Calculated properties

rhombohedral MgNiO3 in #148 | r2SCAN meta-GGA | volume 9.3 Å³ per atom
tetragonal Ni4PtGaAs in #123 | DFT (PBEsol) | volume 12.6 Å³ per atom